Computed values

Calculations on orthorhombic RbPtPaSe$_3$ (space group Cmcm) with r²SCAN+rVV10 yield an average Bader charge of Rb of 0.80 e, an average Bader charge of Pt of -0.45 e, an average Bader charge of Pa of 2.07 e and an average Bader charge of Se of -0.81 e.
With r²SCAN+U, we obtain for monoclinic CuZnF$_4$ (space group C2/c) an average Bader charge of Cu of 1.44 e, an average Bader charge of Zn of 1.54 e and an average Bader charge of F of -0.74 e.
With r²SCAN+rVV10, we obtain for orthorhombic TlAuUS$_3$ (space group Cmcm) an average Bader charge of Tl of 0.65 e, an average Bader charge of Au of 0.01 e, an average Bader charge of U of 2.11 e and an average Bader charge of S of -0.92 e.
With r²SCAN, we obtain for tetragonal W$_2$CoPt (space group I4/mmm) an average Bader charge of W of 0.63 e, an average Bader charge of Co of -0.02 e and an average Bader charge of Pt of -1.23 e.
With r²SCAN+rVV10, we obtain for rhombohedral Ge$_3$Te$_4$ (space group R$\bar{3}$m) an average Bader charge of Ge of 0.39 e and an average Bader charge of Te of -0.30 e.
With r²SCAN, we obtain for tetragonal Ag$_3$F$_4$ (space group I$\bar{4}$2d) an average Bader charge of Ag of 0.94 e and an average Bader charge of F of -0.70 e.
With r²SCAN, we obtain for Sr3Sn2N2 (space group I4/mmm) an average Bader charge of Sr of 1.40 e, an average Bader charge of Sn of -0.41 e and an average Bader charge of N of -1.70 e.
With r²SCAN, we obtain for orthorhombic Ca$_4$NH$_5$ (space group Immm) an average Bader charge of Ca of 1.46 e, an average Bader charge of N of -1.99 e and an average Bader charge of H of -0.77 e.
Calculations on orthorhombic Sr$_3$GeTe$_4$ (space group Pmn2$_1$) with r²SCAN+rVV10 yield an average Bader charge of Sr of 1.48 e, an average Bader charge of Ge of 0.49 e and an average Bader charge of Te of -1.23 e.
Calculations on monoclinic BiZnCl$_5$ (space group C2/c) with r²SCAN+rVV10 yield an average Bader charge of Bi of 1.79 e, an average Bader charge of Zn of 1.20 e and an average Bader charge of Cl of -0.60 e.
With r²SCAN+rVV10, we obtain for Rb3LaCe2Te6 (space group C2/m) an average Bader charge of Rb of 0.78 e, an average Bader charge of La of 1.77 e, an average Bader charge of Ce of 1.73 e and an average Bader charge of Te of -1.26 e.
With r²SCAN+rVV10, we obtain for monoclinic Ba$_6$NiPd$_2$ (space group C2/m) an average Bader charge of Ba of 0.78 e, an average Bader charge of Ni of -1.50 e and an average Bader charge of Pd of -1.60 e.
With r²SCAN+U, we obtain for orthorhombic RbUWO$_6$ (space group Imma) an average Bader charge of Rb of 0.93 e, an average Bader charge of U of 2.90 e, an average Bader charge of W of 3.28 e and an average Bader charge of O of -1.18 e.
Calculations on ScCu2Al (space group Fm-3m) with r²SCAN yield an average Bader charge of Sc of 1.50 e, an average Bader charge of Cu of -1.15 e and an average Bader charge of Al of 0.81 e.
Calculations on rhombohedral Ba$_3$Sr$_6$Pt (space group R$\bar{3}$m) with r²SCAN yield an average Bader charge of Ba of 0.07 e, an average Bader charge of Sr of 0.48 e and an average Bader charge of Pt of -3.10 e.
Calculations on tetragonal Nb$_2$NiRh (space group I4/mmm) with r²SCAN yield an average Bader charge of Nb of 0.90 e, an average Bader charge of Ni of -0.65 e and an average Bader charge of Rh of -1.16 e.
Calculations on monoclinic Te (space group C2/m) with r²SCAN+rVV10 yield an average Bader charge of Te of 0.00 e.
Calculations on MgZrSe3 (space group P21/m) with r²SCAN+rVV10 yield an average Bader charge of Mg of 1.67 e, an average Bader charge of Zr of 2.04 e and an average Bader charge of Se of -1.24 e.
With r²SCAN+rVV10, we obtain for PSF3 (space group P21/c) an average Bader charge of P of 3.42 e, an average Bader charge of S of -0.96 e and an average Bader charge of F of -0.82 e.
Calculations on triclinic Ba$_2$CaYCo$_8$O$_{14}$ (space group P1) with r²SCAN+U yield an average Bader charge of Ba of 1.60 e, an average Bader charge of Ca of 1.61 e, an average Bader charge of Y of 2.25 e, an average Bader charge of Co of 1.39 e and an average Bader charge of O of -1.30 e.
Calculations on orthorhombic BeSeO$_3$·H$_2$O (space group P2$_1$2$_1$2$_1$) with r²SCAN yield an average Bader charge of Be of 1.77 e, an average Bader charge of H of 0.66 e, an average Bader charge of Se of 2.14 e and an average Bader charge of O of -1.31 e.
Calculations on Ba2Pt2In3 (space group C2/m) with r²SCAN yield an average Bader charge of Ba of 1.20 e, an average Bader charge of Pt of -1.34 e and an average Bader charge of In of 0.09 e.
With r²SCAN+U, we obtain for monoclinic La$_4$CoO$_8$ (space group C2/c) an average Bader charge of La of 2.11 e, an average Bader charge of Co of 1.58 e and an average Bader charge of O of -1.25 e.
With r²SCAN, we obtain for orthorhombic Ho$_2$SiO$_4$S (space group Pbcm) an average Bader charge of Ho of 2.19 e, an average Bader charge of Si of 3.31 e, an average Bader charge of O of -1.59 e and an average Bader charge of S of -1.32 e.